Crystal	Symmetry	System	Method	Remark	Bond length F-Ge (at the defect, 64-site cell, one k-point) [Å]
diamond-cubic Ge	Fd-3m, cubic	indium–fluorine complex (In<sub>Ge</sub>–F<sub>i</sub>), at the measured lattice, charge 0, C1 but nearly Cs symmetry	GGA-PBEsol	the cell may be too small	1.875